| Crystal | Case | Theory | Remark | Result |
|---|---|---|---|---|
| a-HfO₂ slab with 6.7 surface OH per nm² | reaction EtI → I* + C2H5* (EtI = iodoethane), surface cell area 1.19 nm² | r2SCAN+rVV10 | one patch of a glass that a learned potential made | C–O bond length of the newly formed bond in the product 1.45 angstrom; I–Hf bond length of the newly formed bond in the product 3.12 angstrom |
| hydroxylated (1̄11) surface of monoclinic ZrO₂, bearing 4.5 bridging OH groups per square nanometre | reaction O-Zr(C5H5)(NMe2)2* + O3 → O-Zr(NMe2)2(C5H5O3)* (oxidant's insertion; following O-H* + ZrCp(NMe2)3 → O-Zr(C5H5)(NMe2)2* + HNMe2; the grafted Zr is bonded to two O of the surface), 1.33 nm² supercell | r2SCAN+rVV10 | - | d(C–O) in the product (shorter of the two new bonds) 1.44 angstrom; interatomic distance of the longer of the two new C-O bonds after the reaction 1.44 angstrom |
| α-cristobalite SiO₂(101) with 4.9 Q3 silanols (single Si-OH) per nm² | reaction O-SiH(NMe2)2* + O3 → O-SiH(NMe2)(NMeCH2-OOOH)* (oxidant's insertion; following O-H* + SiH(NMe2)3 → O-SiH(NMe2)2* + HNMe2; the grafted Si is bonded to one O of the surface), 1.63 nm² supercell | r2SCAN+rVV10 | - | length of the newly formed C-O bond in the product 1.47 angstrom; length of the newly formed H-O bond in the product 0.97 angstrom |